DFT results

Crystal & Symmetry & Theory & Remark & Result \\
\hline
PaHoSe$_{4}$ & #12 & r²SCAN+rVV10 & 4f levels left out & energy above hull (E$_{hull}$) 22 meV/atom; D$_{calc}$ 6.60 g/cm3 \\
MgSiSe$_{3}$ & #14 & r²SCAN + SOC & - & valence-band spin-splitting energy 0.00 meV; linear-in-k valence-band spin-splitting parameter 0.00 eV Å; conduction band spin-splitting energy 0.00 meV; k-linear conduction-band spin-splitting coefficient 0.00 eV Å \\
Ti3AuC2 & P63/mmc & r2SCAN & - & cell volume per atom 12.7 A^3/atom \\
NpBa$_{2}$Se$_{4}$ & #55 & r²SCAN+rVV10 & - & effective density of states at the valence band edge at 300 K 9e+19 cm^-3; spacing between the uppermost valence band and the next one of like spin 0.00 eV; energy offset to the valence-band maximum of the other spin channel 0.27 eV \\